NaSrSbF6 [P3] was studied in r²SCAN, where its magnetic moment equals 0.00 μB per atom.
Sc(ClO2)3 [R32] was studied in r²SCAN, where its magnetic moment equals 0.00 μB per atom.
Within an independent-particle absorption spectrum (r2SCAN+rVV10, shifted to HSE06's gap), Ba3HfS5 [P4/mmm] is found to have a birefringence at 589 nm of 0.087, a refractive index at 589 nm of 2.57 and a computed height of the onset of absorption above the band gap of 0.37 eV.
Within HSE, Cs2Ag3Br7 [Pm] is found to have a computed least direct gap of 2.01 eV.
Ta2CuBe3 [R-3m] was studied in r²SCAN, where its volume equals 11.9 Å³ per atom.
Within r2SCAN+rVV10, CdInAlTe4 [I-4] is found to have a formation energy of -0.51 eV per atom.
Sc3FeC4 [Immm] was studied in r²SCAN, where its density equals 4.41 g/cm³, its energy above competing phases equals -14 meV/atom, its cohesive energy equals 6.40 eV/atom and its states at Fermi level equals 0.40 per eV per atom.
Within r²SCAN, skutterudite UPt4Ge12 (remark: the magnetic order is undecided) is found to have a largest atomic moment of 2.60 μB, a magnetisation of 0.08 T, a size of the spin polarisation at Fermi level of 6 % and a lead of parallel spins over the best other order of 4 meV per magnetic atom.
Measurements on InGaO3 (β-Ga2O3 type, C2/m) find a band gap of 3.3 eV (approximate). InGaO3 [R-3] was studied in HSE, where its computed least direct gap equals 3.62 eV, its density equals 6.97 g/cm³ and its energy above competing phases equals 50 meV/atom.
Within r2SCAN+rVV10, TlHg2SbF6 [P-31m] is found to have a formation energy of -1.89 eV per atom.
Within HSE, Zn3PoBr4 [P1] is found to have a computed band gap of 3.14 eV.
Ta2ReTc [Fm-3m] was studied in r²SCAN, where its phonon-limited resistivity at 300 K along the best direction in r2SCAN equals 4.30 μΩ cm, its ratio of the highest to the lowest resistivity by direction in r2SCAN equals 1, its phonon-limited resistivity at 77 K by Ziman's formula in r2SCAN equals 0.55 μΩ cm, its rise of the phonon-limited resistivity with temperature at 300 K in r2SCAN equals 0.373 % per K, its Drude lifetime of the electrons at 300 K in r2SCAN equals 45.1 fs and its plasma energy in r2SCAN equals 5.02 eV.